Simulation summary

CrRuFeGa in F-43m / optB86b-vdW (remark: doubtful: it includes the strain energy of another functional's geometry) / formation energy -0.09 eV/atom
TaNbTe4 in P3m1, 2 + 2 superlattice / OFR2 / density of states within about 0.4 eV of the Fermi level 0.754 states/eV per atom
HfTiZnN in P2/c, 2 + 2 superlattice / WC (remark: doubtful: it includes the strain energy of another functional's geometry) / formation energy -1.19 eV/atom
orthorhombic molybdenum boride Mo2B3 in Cmcm, orthorhombic / SOGGA / formation energy -0.49 eV/atom
tetragonal barium palladium ruthenium germanide BaPdRuGe2 in I-4m2, tetragonal / DFT (r2SCAN) / volume 21.7 Å³/atom
BaSr3In4P4 in I4mm / PBEsol+D3(BJ) / density of states within about 0.4 eV of the Fermi level 0.290 states/eV per atom
monoclinic Rb2HfF4Br2 in C2/m, monoclinic / DFT-PBEsol / formation energy -2.86 eV/atom
rhombohedral sodium samarium telluride NaSmTe2 in R-3m, rhombohedral / DFT-PBEsol / volume 32.0 Å³/atom
Te2As2S, 2D slab, parallel-stacked bilayer, Te on top of As / sX-LDA / calculated smallest direct gap 1.131 eV
hexagonal silver platinum boride AgPtB in P-6m2, hexagonal, 2/2 superlattice / DFT (LDA) / volume 12.7 Å³/atom
monoclinic Cs2LaScCd2S6 in C2/m, monoclinic, 1/1 superlattice / AM05 (remark: doubtful: it includes the strain energy of another functional's geometry) / formation energy -1.51 eV/atom
trigonal titanium manganese oxide Ti3Mn3O in P-31m, trigonal, 2/2 superlattice / hybrid DFT (HSE06) / calculated band gap 0.00 eV
LaAg2Al2 in I4/mmm / DFT (r2SCAN) / volume 21.5 Å³/atom
rhombohedral intermetallic TiGaRuIr in R-3m, rhombohedral, 4/4 superlattice / SevenNet-l3i5 (machine-learned potential) / volume 14.5 Å³/atom
orthorhombic Cu4Ge2Se3S3 in Pmm2, orthorhombic, 1/1 superlattice / HLE17 / density of states within about 0.4 eV of the Fermi level 0.141 states/eV per atom
monoclinic lanthanum lutetium vanadium oxide LaLuV2O8 in P2/c, monoclinic, 2/2 superlattice / LAK / calculated band gap 3.41 eV
trigonal intermetallic ZrVPt4Ga2 in P-3m1, trigonal, 2/2 superlattice / DFT (LDA) / volume 15.8 Å³/atom
Ti2Si in P4/nmm / DFT (r2SCAN) / density of states within about 0.4 eV of the Fermi level 0.842 states/eV per atom / shear modulus (Hill average) 50.15 GPa / Young's modulus (Hill average) 134.1 GPa / elastic constant C11 154.7 GPa / elastic constant C12 135.0 GPa / elastic constant C13 91.46 GPa
Ti2ZnCdMg4 in P4/mmm, 2 + 2 superlattice / TASK / density of states within about 0.4 eV of the Fermi level 0.725 states/eV per atom
tetragonal zinc cadmium sulfide ZnCdS2 in P4/mmm, tetragonal, 3/3 superlattice / DFT (r2SCAN) / density 5.443 g/cm³ / mean distance to the nearest neighbour 2.523 Å / lattice constant a 3.758 Å / lattice constant c 15.67 Å / mean distance from Cd to its 6 nearest neighbours 2.691 Å / mean distance from Zn to its 6 nearest neighbours 2.595 Å
monoclinic potassium aluminum indium antimonide K2AlInSb2 in Cm, monoclinic, 3/3 superlattice / hybrid DFT (HSE06) / formation energy -0.41 eV/atom
tetragonal cobalt palladium nickel germanide CoPdNi6Ge4 in P4mm, tetragonal, 2/2 superlattice / DFT (r2SCAN) / volume 12.4 Å³/atom
silicon phosphide (SiP), 2D slab, double layer, 180° relative rotation, P facing a hollow of the other layer / HSE06+D3 / calculated band gap 1.66 eV
monoclinic intermetallic Mo2Fe3Co2Ni3 in Pm, monoclinic, 1/1 superlattice / MACE-MPA-0 (machine-learned potential) / shear modulus (Hill average) 79.22 GPa / Young's modulus (Hill average) 208.6 GPa / Poisson's ratio (Hill average) 0.317 / longitudinal speed of sound in a polycrystal 5.682 km/s / transverse speed of sound in a polycrystal 2.944 km/s / elastic Debye temperature 430.1 K
tetragonal intermetallic IrSnPb in P4/nmm, tetragonal, 1/1 superlattice / DFT (r2SCAN) / volume 23.1 Å³/atom
orthorhombic intermetallic Mo4Co2CuNi in Pmm2, orthorhombic, 1/1 superlattice / DFT-PBEsol / calculated band gap 0.00 eV
Ca2LaScCu2Se6 in Pm, 1 + 1 superlattice / DFT-PBEsol / formation energy -1.47 eV/atom
tetragonal gadolinium molybdenum oxide Gd2MoO2 in I4/mmm, tetragonal / DFT (r2SCAN) / volume 19.7 Å³/atom
Ba2MgCu3P4 in P-4m2 / DFT-PBEsol / density of states within about 0.4 eV of the Fermi level 0.210 states/eV per atom
trigonal silver tin phosphide Ag2SnP2 in P-3m1, trigonal / SevenNet-0 (machine-learned potential) / volume 20.6 Å³/atom
monoclinic Hg2SnGeAs2P2 in C2, monoclinic, 1/1 superlattice / DFT-PBEsol / formation energy 0.02 eV/atom
monoclinic silver gold tin oxide AgAuSnO2 in C2/c, monoclinic / hybrid DFT (HSE06) / calculated band gap 1.44 eV